Within PBEsol, TaPt2Ag (space group P4/mmm) is found to have a lowest optical phonon at the zone centre (negative if imaginary) of 92.61 cm⁻¹.

Within PET-OMAD-S (machine-learned potential), In₃Al₄P₇ (space group R3m) is found to have a lowest optical phonon at the zone centre (negative if imaginary) of 34.96 cm⁻¹, a mean lattice thermal conductivity at 300 K of 26.80 W/(m K), a lattice thermal conductivity across the c axis at 300 K of 31.64 W/(m K), a lattice thermal conductivity along the c axis at 300 K of 17.13 W/(m K) and a mean lattice thermal conductivity at 300 K with a single isotope of each element of 26.86 W/(m K).